Computed values

- Ba2SrCr2O8 (space group R3m), neutral O vacancy (site 4 of 4), 26-atom cell: r2SCAN (remark: doubtful) largest on-site spin moment 2.108 μ_B
- chromium silver sulfide (Cr2AgS4) (space group No. 12), (001)-oriented surface, 10.5 Å film: HSE12 largest on-site spin moment 2.840 μ_B
- TiCoPtGa intermetallic (space group No. 160): MGGAC largest on-site spin moment 1.721 μ_B
- beta-RbCrCl3 (space group No. 12), (100)-oriented surface, 12.0 Å film: r²SCAN+rVV10 (remark: not the ground state) largest on-site spin moment 3.584 μ_B